First-principles data

Calculations on the loss of one H atom from adsorbed N(CH₃)₂ to the Al/Ni-terminated NiAl(110) surface, leaving CH₃NCH₂* and H* with optB88-vdW//rev-vdW-DF2 (remark: the same calculation in rev-vdW-DF2 missed its lab check) yield an activation energy from the adsorbed reactant of 0.93 eV.
Calculations on gaseous SnCpCl3⁺ (doublet, cation of: trichloro(cyclopentadienyl)tin) with ωB97X-D3(BJ) yield a charge on the Sn atom from Hirshfeld population analysis (HPA) of 0.60 e, a Hirshfeld (stockholder) charge of coordinated cyclopentadienyl of 0.68 e, a partial charge per Cl atom (Hirshfeld) of -0.10 e, a Hirshfeld spin density on Sn of 0.02, a Hirshfeld spin density on the cyclopentadienyl ligand of 0.97 and an unpaired spin population on each chlorine from Hirshfeld analysis of 0.01.
With DFT-r2SCAN, we obtain for S at the (11-23)[1-100] symmetric tilt grain boundary in hcp Ru (one solute atom per 0.83 nm²) (remark: not checked against measurements; the host has moments that may be an artifact) a FS segregation energy with the solute in its most stable site on either fracture surface, substitutional site in bulk Ru as zero (negative = bound) of -5.07 eV.
With DFT-PBEsol, we obtain for ZrO₂ (polar orthorhombic, Pca2_1) co-doped with La on 6.25% and Al on 6.25% of cation sites, with charge-compensating vacancies on 3.12% of the O sublattice (fully relaxed, one Zr₂₈La₂Al₂O₆₂ special quasirandom structure (SQS), single-domain, x_1 along the long axis and x_3 along P, with P referenced to fluorite) (remark: not checked against measurements; the polar phase is strongly distorted) a piezoelectric strain coefficient d33 of -3.4 pm/V, a piezoelectric strain coefficient d31 of 7.9 pm/V, a piezoelectric strain coefficient d32 of -9.1 pm/V, a piezoelectric strain coefficient d15 of 4.3 pm/V, a piezoelectric strain coefficient d24 of 23.0 pm/V and a thin-film piezoelectric coefficient d33,f along c, substrate-clamped of -4.15 pm/V.